Computed values

Crystal, Space group, System, Theory, Remark, Result
2H-molybdenum disulfide, P63/mmc, Pd in an interstitial position, HSE, -, distance between Pd and its nearest neighbor S in the 0 charge state 2.21 angstrom
2H-tungsten disulfide, P63/mmc, Pd on the W site, r2SCAN+rVV10, this charge state isn't settled, distance between Pd and its nearest neighbor S in the 0 charge state 2.32 angstrom; Pd dopant offset from the lattice site at q = 0 0.53 angstrom